First-principles data

[DFT (r2SCAN)] Ba2OTe in P4/nmm, tetragonal: ρ = 5.37 g/cm³, cohesive energy = 4.78 eV/atom
[DFT (r2SCAN)] Co2SbTe in P-6m2, (20-21) surface: E_surf = 0.76 J m-2
[r2SCAN+U] LaMnHfO5 in P21/c, monoclinic: ρ = 7.65 g/cm³
[DFT (r2SCAN)] CoNi6 in P-6m2, hexagonal: total magnetic moment per atom = 0.88 Bohr magnetons per atom
[r2SCAN+rVV10] AgHg2BSe4 in I-4, tetragonal: theoretical direct gap E_g^dir = 0.10 eV
[DFT (r2SCAN)] Rb2SrBeH6 in P1, triclinic: formation energy = -0.41 eV/atom
[r2SCAN+U+rVV10] Cs2NaMoCl6 double perovskite in Fm-3m: total magnetic moment per atom = 0.00 Bohr magnetons per atom
[DFT (r2SCAN)] (100) Na2CuSb surface in Cmcm, orthorhombic: E_surf = 0.34 J m-2
[r2SCAN+rVV10] YBiHfO5 in P4mm, tetragonal: ρ = 6.89 g/cm³, formation energy ΔE_cp relative to the most competing phases = 175 meV/atom, cohesive energy = 6.43 eV/atom
[DFT (r2SCAN)] (11-20) Cs3K7BaSb4 surface in R3m, rhombohedral: E_surf = 0.34 J m-2
[DFT (r2SCAN)] (211) BaSrRe2O6 surface in Fm-3m, cubic: E_surf = 1.41 J m-2
[hybrid DFT (HSE06)] CuWO4 in I41/a, tetragonal: average altermagnetic spin splitting (HSE06) = 0.048 eV
[DFT (r2SCAN)] CaSnNbN3 in Pbcn, orthorhombic, no spin: volume per atom = 15.7 Å3/atom
[DFT (r2SCAN)] (20-1) SrCaCoN2 surface in C2/m, monoclinic: valence band maximum below the vacuum level = 1.41 eV
[hybrid DFT (HSE06)] CdFe2Te4 in Pmn21: theoretical direct gap E_g^dir = 1.29 eV, theoretical band-gap energy (incl. SOC) = 1.16 eV
[derived from diffusion Monte Carlo on cohesion (with LDA's fixed nodes) and from the RPA on formation and cohesion (on r2SCAN's orbitals)] B6S in Pbcm, orthorhombic: cohesive-energy deficit in the random-phase approximation (RPA) = 0.39 eV/atom
[DFT (r2SCAN)] Li9Ca2AlNF13 in I4mm: formation energy = -3.26 eV/atom
[DFT (r2SCAN)] Li2CrTi3N6 in Pm, monoclinic: theoretical direct gap E_g^dir = 0.65 eV
[r2SCAN+rVV10] MoSi2N4 in R3m, rhombohedral: volume per atom = 10.3 Å3/atom
[hybrid DFT (HSE06)] MgZr(BO3)2 in P312, trigonal: theoretical direct gap E_g^dir = 6.26 eV
[r2SCAN+U] BiVO3 in P21/c, monoclinic: volume per atom = 12.0 Å3/atom
[the learned potential PET-OMATPES, at its own relaxed structure and not DFT's] Sr2Co3N4 in P4/nmm, tetragonal: volume after relaxation with a machine learning potential = 12.94 Å3/atom, E_f (MLIP energies, MLIP-relaxed geometries) = -0.234 eV/atom, ML-potential decomposition energy (negative if stable, all structures relaxed with the same potential) = 168 meV/atom
[DFT (r2SCAN)] LiTa3N4 in Pmma, orthorhombic: total magnetic moment per atom = 0.00 Bohr magnetons per atom
[HSE06+D3] Ni2O(OH)2 in R-3m, rhombohedral: largest site-resolved magnetic moment = 1.70 Bohr magnetons, magnetization = 0.00 T, magnetic energy difference ΔE = E_other − E_FM (lowest-energy other order) = -53 meV per magnetic atom
[r2SCAN+rVV10] Be3P2 in Pn-3m, cubic: theoretical direct gap E_g^dir = 0.46 eV
[DFT (r2SCAN)] Na4SrLa3Ta2V6O24 in C2, monoclinic: formation energy = -2.96 eV/atom
[DFT (r2SCAN)] Ni3Pd5Ag in I4mm, tetragonal (remark: the magnetic order is undecided): largest site-resolved magnetic moment = 1.11 Bohr magnetons, spin polarization ratio at the Fermi energy (absolute value) = 63 %
[r2SCAN+rVV10] Au2O in the cuprite structure, no spin: ρ = 13.10 g/cm³, cohesive energy = 3.41 eV/atom
[r2SCAN+U] orthorhombic CaFeO3: total magnetic moment per atom = 0.80 Bohr magnetons per atom
[DFT (r2SCAN)] ZrTi2Ni3As in Pmmn, orthorhombic (remark: the magnetic order is undecided): largest site-resolved magnetic moment = 0.48 Bohr magnetons, magnetization = 0.11 T, spin polarization ratio at the Fermi energy (absolute value) = 8 %, magnetic energy difference ΔE = E_other − E_FM (lowest-energy other order) = 1 meV per magnetic atom
[DFT (PBEsol)] Ti2Mn3Al in P63/mmc, (20-21) surface, no spin: E_surf = 2.92 J m-2
[r2SCAN+rVV10] CrHfNSe2 in P21/m: formation energy = -1.38 eV/atom